Simulation summary

## α-Al₂O₃ [R3̄c, rhombohedral], Coᵢ center, at the energy minimum of the migration path
GGA-PBEsol results
remark: not checked against measurements
relaxation volume of the defect with charge +1, electron chemical potential at the VBM: 10.0 Å3
relaxation volume (charge state +1, electron reservoir at the CBM): 18.2 Å3

## decomposition of adsorbed CH₂C(C)O to adsorbed CH₂CO and adsorbed atomic carbon on the Rh(111) surface
harmonic transition-state theory on optB88-vdW//rev-vdW-DF2 results
remark: the same calculation in rev-vdW-DF2 missed its lab check on barriers
base-10 logarithm of the forward reaction rate constant in s⁻¹ at 200 °C: 8.5
base-10 logarithm of the forward reaction rate constant in s⁻¹ at 300 °C: 9.4
base-10 logarithm of the forward reaction rate constant in s⁻¹ at 400 °C: 10.1
log10 of the reverse rate constant in s⁻¹ at 300 °C, per site at unit coverages: 6.3

## the reaction Ti(CH3CH(CH3)O)(NH)* → Ti(CH3CH(CH3)O)* + NH* on N/Ti-terminated TiN(100)
RPBE//rev-vdW-DF2 results
remark: this method puts whole depositions too far uphill
ΔE of reaction with adsorbates at infinite separation: 2.24 eV

## gas-phase dissociative electron attachment e⁻ + AlHEt → AlEt + H⁻
ωB97M-V//ωB97X-D3(BJ) results
remark: not checked against measurements
thermochemical threshold at 0 K: 1.12 eV

## surface-fluorinated β-Ga₂O₃(010), 11.6 F nm⁻², reaction Ga* + F* + CH3COOH(g) → Ga(CH3COO)* + HF(g) at a top Ga atom (originally bonded to 3 F and 2 O), 1.37 nm² surface cell
rev-vdW-DF2//r2SCAN+rVV10 results
remark: not checked against measurements; the surface is metastable, as it has a lower form
reaction energy of ligand uptake: -1.00 eV

## gaseous YF, name: yttrium monofluoride
CCSD(T)//ωB97X-D3(BJ) results
adiabatic ionisation energy: 6.70 eV

## beta-Si3N4 [P63/m], P on Si's site, charge 0, spin 1/2, about C1 symmetry, nucleus: N with 1 P at 1.68 Å and 2 Si at 1.74 to 1.76 Å, 1.68 Å from the atom with the most spin
HSE results
remark: this charge is never the stable one
net p-electron spin within the atom's projector augmented-wave sphere: 0.025 electrons

## aqueous cleavage of the Ge-O bond of Ge(GeH3)3-OH (a cluster model of germanium) by HF with H3O⁺, associative reaction path, 1 M etchant as a preformed complex, 3 added explicit waters
LC-ωPBE-D3(BJ)/SMD//B3LYP-D4 results
remark: this method missed its lab check
Gibbs free energy barrier at 25 °C (largest rise from the reactants or any preceding minimum): 15.5 kJ mol⁻¹
log10 of the per-bond transition state theory rate in s⁻¹ at 25 °C with 1 M preformed etchant complex: 10.1

## clean ruthenium (0001) surface, (2,4-dimethylpentadienyl)(ethylcyclopentadienyl)ruthenium adsorbed on a full inhibitor layer of acetic acid (bound by AcOH → C2H3O2* + ½ H2; 7.6 per nm²), less one molecule per cell,, lateral cell area 1.57 nm², under 10 Pa of gas
transition-state theory on r2SCAN+rVV10 results
remark: not checked against measurements; with estimated vibrations
log10(θ) at adsorption-desorption equilibrium for the intact molecule, 250 °C, reactions ignored: -10.3

## PF(ads) on Pt(111)
rev-vdW-DF2 results
minimum bond length from adsorbed-species phosphorus to surface platinum: 2.21 Å
r(F–P) within the adsorbate: 1.58 Å

## the hcp Ru(0001) / 1 atomic plane of hcp Ti(0001) / hcp Ru(0001) junction, listed from the bottom up, matched at 16:13:16 surface cells, strained by up to 1.5%, each crystal's close-packed rows turned from the last one's by 14° then 14°
RPBE results
remark: the same calculation in r2SCAN missed its lab check; an idealized interface
W_ad of the Ti/upper Ru interface: 4.43 J m⁻²

## gas-phase ion-pair formation e⁻ + HfCl3(OiPr) → HfCl3⁻ + OiPr⁺ (rearranged) + e⁻
PBE0-D3(BJ)//ωB97X-D3(BJ) results
remark: not checked against measurements
thermochemical threshold at 0 K: 9.76 eV

## Hf₀.₅Zr₀.₅O₂:Lu (Pca2₁, 6.25% cation-site substitution, 1.56% of O sites vacant for charge balance), fully relaxed at zero stress, one Hf₁₅Zr₁₅Lu₂O₆₃ special quasirandom structure, uniform switching path that exchanges the polar and spacer layers
r2SCAN+rVV10 results
V‡ per cation site: 33.72 Å3
calculated band gap (at the transition state): 4.1 eV

## the aqueous cleavage of the Si-Si bond of Si(SiH3)(OH)2-SiH3 (a cluster model of silicon) by two HF, 3 further explicit waters, etchant at 1 mol/L, its parts already together, associative path
LC-ωPBE-D3(BJ)/SMD//B3LYP-D4 results
remark: this method missed its lab check
Gibbs free energy of the reactant complex relative to the separated reactants at 25 °C: 25.5 kJ mol⁻¹
Gibbs free energy of the first transition state (Si-F bond formation and 3 H transfers) relative to the separated reactants at 25 °C: 63.3 kJ mol⁻¹
free energy of the adduct intermediate relative to the isolated reactants at 25 °C: 48.3 kJ mol⁻¹
Gibbs free energy of TS2 (Si–Si cleavage with 3 H transfers) relative to the separated reactants at 25 °C: 94.7 kJ mol⁻¹
relative Gibbs energy of the post-reaction complex (25 °C, separated reactants as zero): -95.0 kJ mol⁻¹

## the reaction SiClI* → SiCl* + I* on Si-terminated hexagonal MoSi2(10-11)
rev-vdW-DF2 results
remark: this method missed its lab check; the surface itself rearranges; the saddle has no imaginary mode on a rigid slab; the barrier may be too low, as DFT didn't follow the whole path
E_TS − E_IS, with the adsorbed reactant as initial state: 0.34 eV

## low quartz (SiO₂), (F_O–V_O) defect complex, charge -1, atom: O with 2 Si at 1.59 to 1.75 Å, 2.4 Å from the defect
r2SCAN ΔSCF results
remark: such values missed their lab check
O 1s binding energy shift with respect to the pristine bulk: -2.30 eV
initial-state term of ΔE_B(O 1s) (defective minus perfect crystal): -1.88 eV
ΔE_B(O 1s) due to final-state effects (vs. the pristine host): -0.42 eV